Calculated properties

DFT-r2SCAN predicts that neutral V_Al (next to 1 As and 3 Sb) in Al₃PAsSb (space group P3m1) (24-atom cell) has a mean outward NN displacement Δr around the defect of -0.250 Å and a largest displacement of a host atom of 0.304 Å. PBE0@PBE predicts that neutral Al_Ga in Ga₂AlPAs₂ (space group Imm2) (30-atom cell) has a calculated largest energy gap near the Fermi level of 2.655 eV and a calculated occupied-unoccupied gap of 2.655 eV.